Computed values

With PET-MAD scaled to r2SCAN, in a cluster expansion on structures that the potential relaxed and DFT didn't, we obtain for N3 Sc1 Ti2 (P-3m1) (pair: Sc Ti) a DFT-scaled disordering temperature from a machine-learning potential's cluster expansion of 500 K, a complete disordering temperature (MLIP-based cluster expansion, scaled to DFT) of 520 K, a fractional antisite occupancy at 1000 K from a cluster expansion fitted to a machine-learning interatomic potential and scaled to DFT of 66.7 % and an ordering energy ΔE_ord (CE of a machine-learned interatomic potential, with scaling to DFT) of 15 meV/atom.
Calculations on BaGa2SiSe6 (P1) (pair: Ga Si) with PET-MAD scaled to r2SCAN, in a cluster expansion on structures that the potential relaxed and DFT didn't yield a DFT-scaled disordering temperature from a machine-learning potential's cluster expansion of 500 K, a complete disordering temperature (MLIP-based cluster expansion, scaled to DFT) of 530 K, a fractional antisite occupancy at 1000 K from a cluster expansion fitted to a machine-learning interatomic potential and scaled to DFT of 66.7 % and an ordering energy ΔE_ord (CE of a machine-learned interatomic potential, with scaling to DFT) of 14 meV/atom.
Calculations on Al2 Pd1 Pt4 Y1 (I4/mmm) (pair: Pd Pt) with PET-MAD scaled to r2SCAN, in a cluster expansion on structures that the potential relaxed and DFT didn't yield a DFT-scaled disordering temperature from a machine-learning potential's cluster expansion of 820 K, a complete disordering temperature (MLIP-based cluster expansion, scaled to DFT) of 3830 K, a fractional antisite occupancy at 1000 K from a cluster expansion fitted to a machine-learning interatomic potential and scaled to DFT of 41.2 % and an ordering energy ΔE_ord (CE of a machine-learned interatomic potential, with scaling to DFT) of 22 meV/atom.